First-principles data

| Crystal | Symmetry | Theory | Remark | ΔH_f [eV/atom] |
|---|---|---|---|---|
| InGaN2 | Cm, No. 8 | GGA-PBEsol | - | -0.25 |
| CrCuTe2 | P4/mmm | GGA-PBEsol | - | 0.09 |
| BaSrZr2O6 | P4/mmm | DFT-LDA | - | -3.67 |
| Zr2InTe3 | P-3m1, No. 164 | GGA-PBEsol | doubtful: it includes the strain energy of another functional's geometry | -0.59 |
| ScInN2 | Amm2 | SCAN | doubtful: it includes the strain energy of another functional's geometry | -1.02 |
| TaTi2N3 | R32 | GGA-PBEsol | - | -1.48 |
| Sn3GeSi2N8 | Pm | PET-MAD-S 1.6 (machine-learned potential) | - | -0.18 |
| RuCoNi2Si8 | P2/m | SevenNet-l3i5 (machine-learned potential) | - | -0.43 |